According to mBEEF, a neutral Y-site vacancy (V_Y) in Ca5Mg4Y in P4/mmm (supercell of 40 atoms) has a near-Fermi-level density of states (DOS, window half-width ≈ 0.4 eV) of 0.919 states/eV per atom.
At the SevenNet-0 (machine-learned potential) level, Ta2Ni3Zn in P6_3/mmc (remark: without LO-TO splitting) shows a highest Γ-point phonon frequency of 349 cm⁻¹.